Crystal  Space group  Functional  Remark  E − E(C2/m ordering) [meV/atom]
Li2TaO3  C2/c, No. 15  DFT (LDA)  doubtful: it includes the strain energy of another functional's geometry  4.481